Formula & Space group & Case & Method & Remark & Result \\
\hline
ScAgSe2 & P3m1 & - & PET-OMat-S (machine-learned potential) & - & c$_{44}$ 12.46 GPa; Poisson's ratio ν$_H$ in the Hill approximation 0.365; longitudinal sound velocity v$_l$ (polycrystalline) 3.909 km/s; v$_t$ (polycrystal) 1.802 km/s; Debye characteristic temperature from elastic data 208.8 K \\
ordered Hg$_{0.125}$Zn$_{0.875}$Te & #156 & - & Stillinger-Weber (force field) & - & shear modulus (VRH average) 19.09 GPa; E$_{VRH}$ 50.80 GPa; c$_{11}$ 77.97 GPa; c$_{12}$ 38.13 GPa; c$_{13}$ 34.95 GPa; c$_{33}$ 78.11 GPa \\
MoNb$_3$ & #71 & - & r2SCAN & - & volume per atom 17 Å³ per atom \\
ordered Ba$_{0.5}$Ca$_{2.5}$SiO & #44 & - & LDA & doubtful: it includes the strain energy of another functional's geometry & Ca$_3$SiO–Ba$_3$SiO mixing energy (Imma endmembers as reference) 66.64 meV atom⁻¹ \\
GaWCN & P3m1 & - & PBEsol & - & Debye characteristic temperature from elastic data 384.2 K \\
SnPd2Cu & Fm-3m & - & MACE-MPA-0 (machine-learned potential) & without LO-TO splitting & highest-frequency Γ mode without LO–TO splitting 153 1/cm \\
AsB$_4$N$_3$ & #156 & +1.2% biaxial strain in the (0001) plane & BLYP & doubtful & ΔE vs. the undeformed cell 3.669 meV atom⁻¹ \\
Al3Ni2 & Immm & -2% biaxial strain in the (100) plane & HSE06 & doubtful: it relaxed to a cell whose proportions differ from the given one's by over 8% & density of states N(E) averaged over approximately E$_F$ ± 0.2 eV 0.265 states/eV per atom; ΔE vs. the undeformed cell 5.536 meV atom⁻¹; average of the two in-plane principal stresses (tension taken as positive) -3.607 GPa \\